We ran DFT (PBEsol) on SnCdSeTe [Pmm2] and found that its elastic Debye temperature is 192.1 K.
When Al4P3As [Pmm2] is calculated with GFN1-xTB (tight binding), the elastic Debye temperature is 437.8 K.
We ran DFT (r2SCAN) on Ga3Al3As5Sb [P3m1] and found that its elastic Debye temperature is 354.8 K.
When W2CSi [P-6m2] is calculated with DFT (PBEsol), the elastic Debye temperature is 516.2 K.
We ran MACE-MPA-0 (machine-learned potential) on TaTiGe2 [Immm] and found that its elastic Debye temperature is 339.0 K.
When Hg2SSe [Cm] is calculated with Stillinger-Weber (force field), the elastic Debye temperature is 182.7 K.
We ran DFT-LDA on Cd2SeTe [P-4m2] and found that its elastic Debye temperature is 174.5 K.
We ran PET-OMAD-S+D3(BJ) (machine-learned potential) on InAl3Sb2As2 [C2] and found that its elastic Debye temperature is 277.7 K.